When the chalcopyrite-ordered In0.5Ga0.5As(101) surface (outermost layer half a layer of As, subsurface In, from the bulk band edges) is calculated with HSE, the ionisation energy is 4.95 eV. When the BiAlB2O6(10-1) surface (C2, #5) (outermost layer O, subsurface O) is calculated with r²SCAN, the theoretical energy gap at the surface is 3.96 eV.